CaCN<sub>2</sub> [R-3m], V<sub>C</sub><sup>×</sup>, C-rich; DFT (r2SCAN); formation energy: 3.46 eV
Nd2BiO2 [I4/mmm], neutral Bi vacancy, Bi-rich; DFT (r2SCAN); formation energy: 1.08 eV
ferroelectric KH<sub>2</sub>PO<sub>4</sub>, V<sub>O</sub><sup>×</sup>, 16b lattice site, (x, y, z) = (0.03, 0.39, 0.12), O-rich chemical potential limit; DFT (r2SCAN); formation energy: 3.76 eV
B2 HfCo [Pm-3m], V<sub>Hf</sub><sup>×</sup>, Hf-rich; DFT (r2SCAN) (remark: ends as Co on Hf's site beside a vacancy of Co); formation energy: 3.38 eV
ThNi<sub>5</sub> [P6/mmm], V<sub>Th</sub><sup>×</sup>, Th-rich; DFT (r2SCAN); formation energy: 5.32 eV
L12 Pd<sub>3</sub>Sn [Pm-3m], V<sub>Pd</sub><sup>×</sup>, Pd-rich; DFT (r2SCAN); formation energy: 1.24 eV
brannerite-type MgV<sub>2</sub>O<sub>6</sub> [C2/m], v<sub>V</sub><sup>×</sup>, V-rich; DFT (r2SCAN); formation energy: 11.79 eV
Sr3PdGa10O20 [C2/m], neutral O vacancy, site 4i at 0.43 0 0.6, O-rich; DFT (r2SCAN); formation energy: 2.79 eV
Cr<sub>2</sub>As [P4/nmm], V<sub>Cr</sub><sup>×</sup>, Wyckoff position 2a at (0.75, 0.25, 0), Cr-rich limit; DFT (r2SCAN); formation energy: 0.21 eV
Mn<sub>2</sub>VF<sub>6</sub> [P4<sub>2</sub>/mnm], v<sub>V</sub><sup>×</sup>, V-rich; r2SCAN+U; formation energy: 2.83 eV
α-Zn<sub>2</sub>V<sub>2</sub>O<sub>7</sub>, v<sub>V</sub><sup>×</sup>, V-rich; DFT (r2SCAN); formation energy: 12.10 eV
HgCdO2 [C2/m], neutral O vacancy, O-rich; DFT (r2SCAN); formation energy: 1.82 eV